{"compound": "Ca3Pb4Se7", "space_group": "R3", "system": "carriers: holes", "method": "HSE06", "hole mass in HSE06, in the lightest direction [mₑ]": 0.40, "hole mass in HSE06, in the heaviest direction [mₑ]": 0.49, "assured density-of-states mass of the holes in HSE06 [mₑ]": 0.59, "complexity factor of the holes in HSE06": 2.8, "assured complexity factor of the holes in HSE06": 1.2, "least vertical distance from the holes' band to the next, near its edge, in HSE06 [eV]": 0.22}
{"compound": "AlGaHgLi2S5(111) surface", "space_group": "C2, #5", "method": "r²SCAN", "surface energy [J/m²]": 0.53}
{"compound": "half-Heusler TiPtGe", "space_group": "F-43m", "system": "interstitial H", "method": "r²SCAN+rVV10, against HSE06's band edges", "defect's donor level, below the conduction-band bottom [eV]": 0.68, "defect's acceptor level, above the valence-band top [eV]": 0.97, "defect's deepest level, from the nearer band edge [eV]": 0.68, "formation energy of interstitial H⁺ at the valence-band top [eV]": 1.09}
{"compound": "Pd2La3CsTe3", "space_group": "P-3m1, #164", "method": "r²SCAN+rVV10", "net moment [μB per atom]": 0.00}
{"compound": "AuPd2As6", "space_group": "Pca21, #29", "method": "r²SCAN", "shear modulus [GPa]": 54, "Young's modulus [GPa]": 141}
{"compound": "GaAg14Li3Br18", "space_group": "P31m, #157", "method": "r²SCAN+D4", "density [g/cm³]": 5.07, "energy above competing phases [meV/atom]": 102}
{"compound": "Ti2RbO4", "space_group": "P-1, #2", "method": "a learned potential, on slabs that it relaxed and DFT didn't", "mean surface energy of the equilibrium shape, from slabs that a learned potential relaxed and DFT didn't [J/m²]": 0.65, "share of the equilibrium shape on its main form of face, from slabs that a learned potential relaxed and DFT didn't [%]": 42, "flatness of the equilibrium shape, from slabs that a learned potential relaxed and DFT didn't": 1.8, "elongation of the equilibrium shape, from slabs that a learned potential relaxed and DFT didn't": 1.45, "sphericity of the equilibrium shape, from slabs that a learned potential relaxed and DFT didn't": 0.81}
{"compound": "Ta2Mn2La3SrO12", "space_group": "P1, #1", "method": "r²SCAN", "theoretical band gap [eV]": 0.18}
{"compound": "Sc8Zr7N6", "space_group": "R-3m", "system": "neutral N vacancy, N-rich", "method": "r²SCAN", "defect formation energy [eV]": 4.73}
{"compound": "Al10Ga4Ca2Sr10O32Te", "space_group": "I-4, #82", "method": "DD-r²SCANH with spin-orbit coupling", "excess of the least direct gap over the band gap by DD-r2SCANH [eV]": 0.00}
{"compound": "LiNi3Mo4O16", "space_group": "P2", "method": "r²SCAN", "density [g/cm³]": 5.45, "energy above competing phases [meV/atom]": 26, "cohesive energy [eV/atom]": 5.35}
{"compound": "NiPt2Si6", "space_group": "P-3m1", "method": "r²SCAN", "energy of formation [eV per atom]": -0.38}